Simulation summary

## tetragonal In3Na5O4 (I4/mmm)
SevenNet-0 (machine-learned potential) results
remark: without LO-TO splitting
top zone-centre optical mode: 379 1/cm